First-principles data

- bilayer SnS2 at 0° twist with the stacking sequence AbC AbC, stacking written from the bottom layer up, anion sites capitalized: optB86b-vdW (remark: not checked against measurements) interlayer shear frequency ωS in the rigid-layer model 21.1 1/cm, layer-breathing mode (LBM) frequency for rigid layers 31.9 1/cm